[r2SCAN+rVV10] Cu2CdGeTe3Se [Cm], at 300 K: frequency at which the normalised accumulated lattice thermal conductivity reaches 50% = 26 cm^-1, frequency at which the normalised accumulated lattice thermal conductivity reaches 90% = 71 cm^-1